Computed values

B3LYP-D4/C-PCM with 12 explicit outer waters predicts that [Mg(C₂H₇O₇P₂)(H₂O)₄]⁺ dissolved in water (octahedral, singlet, ligand bound by 2 phosphoryl O, protonated at alcohol O and phosphoryl O ×3; ligand, in any protonation state: 1-hydroxyethane-1,1-diphosphonate) has a ⟨r(Mg–O_phosphoryl)⟩ of 2.045 Å, a mean bond length ⟨Mg–O_w⟩ of 2.125 Å, a number of solute–H···OH₂ hydrogen bonds to the outer waters of 9 and a no. of H-bonds accepted from outer H₂O of 7.